{"formula": "gas-phase reaction GaMe(NH2)2 → Ga(NH2)2 + Me", "xc": "PBE0-D3(BJ)", "remark": "not checked against measurements; a structure keeps a stray imaginary mode", "enthalpy of bond dissociation at 298 K [kJ mol⁻¹]": 318.5, "entropy of reaction at 298 K and 1 bar [J/(mol K)]": 133}
{"formula": "isolated Ne⁰–Re⁰ atom pair", "case": "lowest electronic state found, unrestricted calculation", "xc": "scalar-relativistic r2SCAN", "⟨S**2⟩ at r = 3.25 Å": 8.79}
{"formula": "Ir3Ge7", "sg": "Im-3m", "case": "r2SCAN structure", "xc": "LAK + Boltzmann transport with a constant mean free path", "remark": "the same calculation in r2SCAN missed its lab check; its Fermi surface is small, so slight doping could change this greatly", "apparent carrier conc. n_Hall at 295 K (from magnitude of avg. RH) [×10²² cm⁻³]": 0.0209, "Hall mobility at 295 K divided by the mean free path in nm [cm² V⁻¹ s⁻¹]": 10.9}
{"formula": "Ir(cyclo[C(CHCH3)CHCHCHCH])(cod) adsorbed on Al/Ir-terminated IrAl(110)", "case": "cod: 1,5-cyclooctadiene", "xc": "r2SCAN+rVV10//rev-vdW-DF2", "remark": "the same calculation in rev-vdW-DF2 missed its lab check", "formation energy referenced to solid Ir and gas-phase CH4 and H2 [eV]": 15.12}
{"formula": "tantalum", "sg": "No. 229", "case": "under (110)[1-11] shear, all other stress components relaxed", "xc": "r2SCAN", "remark": "the structure may change to another form before the highest stress", "lowest phonon frequency at 21% shear strain (small-supercell wavevectors, translational modes excluded, negative if imaginary) [THz]": 0.71}
{"formula": "dissociation of adsorbed N2H4 into adsorbed NH2NH and H on Mo(321)", "xc": "rev-vdW-DF2", "remark": "this method missed its lab check", "forward barrier Ea,fwd, referenced to the adsorbed reactant [eV]": 0.60, "transition-state energy referenced to the vapor-phase reactant [eV]": -1.28}
{"formula": "zinc-blende indium phosphide", "sg": "No. 216", "case": "platinum replacing indium (Pt_In), charge state -1, free-carrier scattering neglected", "xc": "HSE06 (partly with r2SCAN force constants) + T-matrix and Boltzmann transport", "remark": "the same calculation in r2SCAN missed its lab check on dopants that give free carriers; the defect's scattering is probably a little low; rough, as its electronic state depends on the k-points; the force constants are rough", "defect density threshold for 10% suppression of κph at T = 300 K [cm⁻³]": 1e+18, "defect density threshold for 50% suppression of κph at T = 300 K [cm⁻³]": 2e+19}
{"formula": "an isolated pair of neutral Be and Br atoms", "case": "lowest electronic state found, relative to the separate atoms", "xc": "scalar-relativistic PBE0", "remark": "not checked against measurements", "interaction energy at a separation of 1.4 Å [eV]": 2.043, "interaction energy at a separation of 1.5 Å [eV]": -0.459, "interaction energy at a separation of 1.6 Å [eV]": -2.019}